C1 Li1 in Immm, under 8 GPa pressure | r²SCAN | longest C bond length in the first coordination shell: 1.245 angstrom | relative change in volume ΔV/V$_{0}$: -13.64 %